Calculated properties

Within transition-state theory on r2SCAN+rVV10, the reaction Si-H + NH3 → Si-NH2 + H2 of one molecule with one Si-H bond in hydrogenated amorphous silicon carbonitride (SiCN:H) with 39% H (modelled as Si36N22C28H54) (at one 1.49 Å bond picked as typical, with the attacked Si bonded to 1 H and 3 C, and the leaving H to 1 Si) (remark: not checked against measurements; the glass is a bond-switching model; no tunnelling or back reaction) is found to have a log₁₀ A (pre-exponential factor A in s⁻¹, with zero-point correction, 25 °C) of 14.9, a log10(k/s⁻¹) at 400 °C, with the molecule already next to the bond of 0.3, a log10 of the reaction rate per bond in s⁻¹ at 400 °C, in equilibrium with the gas at 1 bar of -6.6, a log₁₀ A (pre-exponential factor A in s⁻¹, with zero-point correction, 400 °C) of 13.5, a log10(k/s⁻¹) at 900 °C, with the molecule already next to the bond of 5.5 and a log10 of the reaction rate per bond in s⁻¹ at 900 °C, in equilibrium with the gas at 1 bar of -1.2.